Calculated properties

With DFT-PBEsol, we obtain for yttrium replacing molybdenum at the pure edge (1/2)⟨111⟩ dislocation in molybdenum (Mo) [Im-3m, no. 229] (Burgers vector 1/2⟨111⟩, line along ⟨112⟩, glide plane (110), one defect per 7.7 Å of line) an Y nearest-neighbour distance in bulk of 2.78 Å and a Löwdin atomic charge on Y (bulk) of -0.48 e.
With DFT-PBEsol, we obtain for yttrium replacing copper at the pure edge (1/2)⟨110⟩ dislocation in copper (Cu) [Fm-3m, no. 225] (Burgers vector 1/2⟨110⟩, line along ⟨112⟩, glide plane (111), one defect per 8.7 Å of line) a shortest bond length of Y at the dislocation core of 2.64 Å, a q_Löwdin(Y) at the dislocation core of -0.69 e, a distance of the lowest-energy site from the dislocation core centre of 4.3 Å and an excess Voronoi volume of its most stable site in the clean dislocation core of 5.9 %.
With DFT-r2SCAN, we obtain for yttrium interstitial in hydrogenated silicon nitride glass (SiN:H), 20 at.% hydrogen (charge +1, mean over cells' lowest sites) (remark: this method missed its lab check; the glass is a bond-switching model) a nearest-neighbour distance from Y of 2.27 Å.